First-principles data

Formula; Space group; Case; Theory; Remark; Result
Ba2Au; P-3m1; nickel-for-gold substitution (Ni_Au), 1 in 9; r2SCAN; -; D(E) averaged from about 0.4 eV below to about 0.4 eV above E_F 0.799 states/eV per atom
Mg2Ag3In; Cmmm; gallium-for-indium substitution (Ga_In), 25% Ga; HSEsol; -; D(E) averaged from about 0.4 eV below to about 0.4 eV above E_F 0.215 states/eV per atom
LaFe2PN; Cmcm; selenium-for-phosphorus substitution (Se_P), 1 in 6; HSE06; doubtful: it relaxed to a cell whose proportions differ from the given one's by over 8%; "D(E) averaged from about 0.4 eV below to about 0.4 eV above E_F 0.179 states/eV per atom; near-E_F spin polarization -81.58 %; total magnetic moment per cell 40.91 μB; maximum spin magnetic moment on a single atom 3.243 μB"
YRu2Zn2C; P4/mmm; -; r2SCAN+D3(BJ)-ATM+SOC; -; D(E) averaged from about 0.4 eV below to about 0.4 eV above E_F 0.442 states/eV per atom